First-principles data

HSE06 on r2SCAN geometries run on amorphous oxide with a metal composition of In:Ga:Zn = 4:1:1, In atom (bonded to 5 O; 3.09 Å from the defect) at interstitial H (charge +1; as a hydroxyl; nearest metals In at 2.6 Å, In at 2.7 Å, In at 2.7 Å, In at 3.0 Å and In at 3.1 Å) (remark: such values missed their lab check, which had only other elements; a learned potential made the glass) finished: quadrupole coupling C_Q of ¹¹⁵In = 370 MHz